Ru-Co-Ni compound RuCoNi₂ (No. 187)
functional: DFT-PBE
magnetic moment per atom: 0.67 μB per atom

K5CuSb2 (R-3m)
functional: DFT-PBEsol
lowest q = 0 optical phonon frequency ν_opt (minus sign if imaginary): 36.90 1/cm

Ba₂SrTi₃O₉ (barium strontium titanium oxide) (No. 38), -2.25% uniaxial strain along [100]
functional: DFT-r2SCAN
volume: 12.6 Å^3/atom

NiSi2 (Fm-3m), at 3 GPa
functional: RPBE
electronic DOS in a window of about ±0.2 eV centered on the Fermi energy: 0.297 states/eV per atom
mean Fermi speed: 6.777 10⁵ m/s